compound, symmetry, system, functional, lattice constant a [Å], lattice constant c [Å], mean distance from the doped site to its 8 nearest neighbours [Å], change in volume per atom [%]
BaCa2Mg, P4/mmm, "Cu atom occupying a Mg lattice site, 1/8 substitution", r²SCAN, 3.977, 10.54, 3.252, -1.666